{"formula": "TlCdFeCl5", "sg": "C2/c", "xc": "r²SCAN+U+rVV10", "V/N [Å³ per atom]": 27.1}
{"formula": "Sr2AgAl3Ge4", "sg": "P-4m2", "xc": "DFT-r2SCAN", "occupation n_4d per Ag atom": 9.8, "DOS-weighted average of E − EF over occupied Ag 4d states [eV]": -5.27, "occupation n_3p per Al atom": 2.1, "DOS-weighted average of E − EF over occupied Al 3p states [eV]": -4.59, "occupation n_4s per Ge atom": 1.4, "DOS-weighted average of E − EF over occupied Ge 4s states [eV]": -8.82}
{"formula": "Sc6P5Cl", "sg": "C2/m", "xc": "DFT-r2SCAN", "DOS(EF) [per eV per atom]": 0.30}
{"formula": "TlPaWO6", "sg": "Imma", "xc": "DFT-r2SCAN", "V/N [Å³ per atom]": 17.7}
{"formula": "Sr2CeO4 (distrontium cerate)", "sg": "Pbam", "xc": "DFT-r2SCAN", "mean Bader charge on strontium atoms [e]": 1.58, "mean Bader charge on cerium atoms [e]": 2.29, "mean Bader charge on oxygen atoms [e]": -1.36}
{"formula": "C14H14N6O", "sg": "Cc", "xc": "r²SCAN+rVV10 shifted to the HSE06 gap", "refractive index n (λ → ∞)": 1.70, "ion-clamped dielectric constant": 2.90, "index of refraction n for 589 nm light": 1.73, "optical anisotropy Δn in the long-wavelength limit": 0.064, "refractive-index anisotropy at 589 nm": 0.069, "Abbe's number": 36}
{"formula": "Ba2Mg4GeSi3", "sg": "P-4m2", "xc": "DFT-r2SCAN", "average QTAIM atomic volume of Ba [Å³]": 27.9, "average QTAIM atomic volume of Mg [Å³]": 7.3, "average QTAIM atomic volume of Ge [Å³]": 33.9, "average QTAIM atomic volume of Si [Å³]": 41.6}
{"formula": "Ta2NiGa3", "sg": "P6_3/mmc", "xc": "DFT-r2SCAN", "density of states at the Fermi level with spin-orbit coupling [per eV per atom]": 0.34}
{"formula": "Li3Y2PuS6", "sg": "C2/m", "xc": "DFT-r2SCAN", "calculated bandgap energy [eV]": 0.94}
{"formula": "ordered SrMg0.5Zn0.5", "sg": "P4/mmm", "xc": "DFT-r2SCAN", "G-modulus [GPa]": 14.9, "Young's modulus E [GPa]": 36.9, "Poisson coefficient": 0.24, "ρ_calc [g/cm³]": 3.34, "K [GPa]": 23.6, "universal anisotropy": 0.93}
{"formula": "Ni2Rh9Ir", "sg": "P4/mmm", "xc": "DFT-r2SCAN", "heat of formation [eV/atom]": 0.01}
{"formula": "SrHfS3 (strontium hafnium sulfide)", "sg": "Pmc2_1", "xc": "DFT-r2SCAN", "E(VB) − E(VB−1) [eV]": 0.00}